[DFT-PBEsol] ramsdellite-type TiO2, point defect Rh_{Ti}, 1 in 8: cell parameter a = 9.460 Å, lattice constant b = 2.954 Å, unit-cell parameter c = 4.857 Å, ⟨dNN⟩ (dopant site, 6-fold coordination) = 1.983 Å, relative change in mean atomic volume = 0.214 %
[DFT-r2SCAN] AlB5N6 [C2, monoclinic], point defect Ge_{B} (site 2 of 3), 1 in 20: cell parameter a = 8.441 Å, lattice constant b = 3.804 Å, unit-cell parameter c = 5.331 Å, ⟨dNN⟩ (dopant site, 4-fold coordination) = 1.845 Å, relative change in mean atomic volume = 3.073 %
[DFT-HSE06] 2H-SiC, point defect Pb_{Si}, 2.78% Pb: cell parameter a = 3.087 Å, unit-cell parameter c = 5.066 Å, ⟨dNN⟩ (dopant site, 4-fold coordination) = 2.138 Å, relative change in mean atomic volume = 1.664 %
[DFT-r2SCAN] ScHf2B6 [P-31m]: cell parameter a = 5.434 Å, unit-cell parameter c = 3.486 Å
[DFT-r2SCAN] GeSi2 [P63/mmc, hexagonal], point defect Ga_{Si} (next to 4 Si), 1 in 24: cell parameter a = 3.876 Å, unit-cell parameter c = 19.34 Å, ⟨dNN⟩ (dopant site, 4-fold coordination) = 2.402 Å, relative change in mean atomic volume = 0.226 %
[DFT-r2SCAN] La6Pd6Ag6Al11Ga [Cmm2, orthorhombic]: cell parameter a = 6.172 Å, lattice constant b = 18.73 Å, unit-cell parameter c = 10.67 Å
[DFT-r2SCAN] Ta2Pt9Ni [P4/mmm, tetragonal]: cell parameter a = 3.941 Å, unit-cell parameter c = 11.73 Å
[DFT-r2SCAN] Hf6GaP2 [P-62m, hexagonal]: cell parameter a = 7.148 Å, unit-cell parameter c = 3.755 Å, density ρ = 12.02 g/cm^3, mean NN distance = 2.720 Å, minimum nearest-neighbour distance = 2.628 Å